Simulation summary

r2SCAN+rVV10 run on silicon (100) surface in the 2×1 reconstruction with one fluorine atom bonded to each dimer atom, surface Si atom (bonded to F and 3 Si, and to N of the adsorbate; 1.3 Å below the adsorbate-free surface's top heavy atom) beside intact adsorbed HNMe2, 0.85 nm⁻² coverage finished: bond length d(Si-F) = 1.64 Å, smallest bond length d(Si–Si) = 2.40 Å, longest Si–Si bond = 2.51 Å, Si–N bond length to the adsorbate = 2.06 Å